Computed values

DFT-PBEsol predicts that Sr$_3$O$_2$S (#164) has a theoretical smallest direct gap of 2.579 eV.

DFT-PBEsol gives CdMgTe$_2$ (#156) (-1.6% biaxial strain in the (0001) plane) a lowest optical phonon at the zone centre (negative if imaginary) of 30.78 cm⁻¹, a mean electronic relative permittivity of 6.910 and a long-wavelength refractive index (mean over directions) of 2.629.

PET-MAD-S 1.6 (machine-learned potential) predicts that LaCuNCl (#160) (at 1.5 GPa) has a volume of 22.4 Å³/atom.

DFT-PBE predicts that Y3Sc4InN8 (Pm) (at 6 GPa) has a volume of 12.5 Å³/atom.

HSE06@PBE gives MgCdZn8Se10 (P3m1) a theoretical smallest direct gap of 1.902 eV.

DFT-PBEsol predicts that TlGaSeTe (#69) (remark: doubtful: the gap is so narrow that the bands may be inverted) has a mean electron mass of 0.48 m_e.

r2SCAN+rVV10 gives Co$_2$ZrWO$_8$ (#38) (remark: not the ground state; doubtful: it includes the strain energy of another functional's geometry) an energy of formation of -1.97 eV/atom.

DFT-r2SCAN predicts that AgSn (#187) has a volume of 22.2 Å³/atom.

PET-MAD-S 1.6 (machine-learned potential) predicts that GaIn$_2$PAs$_2$ (#119) has a bulk modulus of 60 GPa.

DFT-r2SCAN gives Co$_2$Re$_2$O$_7$ (#166) a net moment of 0.09 μB/atom.

PW91 predicts that Ta$_4$OsFe$_2$Ir (#166) (remark: doubtful: it includes the strain energy of another functional's geometry) has an energy of formation of -0.24 eV/atom.

vdW-DF-cx predicts that Sr₂HfRuO₆ (strontium hafnium ruthenium oxide) (#12) ((001)-plane biaxial strain: +4.5%, cell clamped out of plane) has a density of states within about 0.2 eV of the Fermi level of 0.313 states/eV per atom, a spin polarisation near the Fermi level of -96.61 % and a largest spin moment on one atom of 1.388 μB.

DFT-PBEsol gives In$_2$PBi (#160) (on the lattice of In2PSb) a mean distance to the nearest neighbour of 2.606 Å and a mean distance from the Bi site to its 4 nearest neighbours of 2.806 Å.

DFT-PBE predicts that Ta$_4$Cr$_2$B (#227) has a net moment of 0.00 μB/atom.

PET-OMat-S (machine-learned potential) predicts that RuPt$_2$NiSi$_2$ (#166) has an energy of formation of -0.10 eV/atom.

r2SCAN+SOC predicts that HfTa2Nb2C5 (P-1) (P-1 order) (remark: doubtful: it includes the strain energy of another functional's geometry) has an energy of formation of -0.81 eV/atom.

TPSS predicts that Hf2CN (Pmmm) has a density of states within about 0.4 eV of the Fermi level of 0.220 states/eV per atom.

DFT-PBEsol gives Ti$_4$GeCSn$_2$ (#6) a volume of 18.2 Å³/atom.

GW (G0W0 from PBE) predicts that alpha-sodium aluminate (+1% uniaxial strain along [1-100]) has a theoretical band gap of 7.27 eV.

DFT-PBE gives Co$_3$Al (#164) (-3% uniaxial strain along [11-20], other dimensions held) a net moment of 0.00 μB/atom.

DFT-PBE predicts that Na$_3$PtO$_2$ (#136) (remark: doubtful) has a density of states within about 0.4 eV of the Fermi level of 0.740 states/eV per atom.

PET-OMat-S (machine-learned potential) gives Li$_2$TaNbO$_6$ (#38) (+0.75% biaxial strain in the (100) plane) a volume of 14.6 Å³/atom.

rev-vdW-DF2 predicts that SiC (P63/mmc) has a mean electron mass of 0.17 m_e. In the lab, SiC (phase not stated) shows an electron mass of 0.6 m_e.

DFT-PBE predicts that β-FeB (Pnma) (-2.25% biaxial strain in the (001) plane, other dimensions held) has a mean distance to the nearest neighbour of 1.936 Å, a shortest distance from Fe to its first shell of neighbours of 2.104 Å and a longest distance from Fe to its first shell of neighbours of 2.147 Å.